Calculations on neodymium oxysulfide (Nd2O2S) (space group P-3m1) (absolute temperature 600 K) with r²SCAN yield a median free path ℓ of the phonons that carry heat of 34 nm, a thermal-conductivity-weighted median phonon group velocity of 2.7 km/s and a median lifetime of heat-carrying phonons of 11 ps.
Calculations on InPSe3S (space group P1) with r2SCAN and r2SCAN+rVV10 yield a static dielectric constant κ of 9.6.
With r²SCAN, we obtain for clinopyroxene zinc metasilicate (absolute temperature 600 K) a 50% quantile of the κ_L-weighted phonon frequency distribution for a 100 nm grain size of 149 cm^-1 and a 90% quantile of the κ_L-weighted phonon frequency distribution for a 100 nm grain size of 758 cm^-1.
Calculations on electrons in AgMg2GaS4 (space group I-42m) with HSE06 + spin-orbit coupling yield a maximum power factor per unit relaxation time (PF/τ) at room temperature of 2.0 ×10¹⁰ W/(m K² s), a maximum power factor per unit relaxation time (PF/τ) at 600 K of 5.5 ×10¹⁰ W/(m K² s) and a maximum power factor per unit relaxation time (PF/τ) at 900 K of 9.7 ×10¹⁰ W/(m K² s).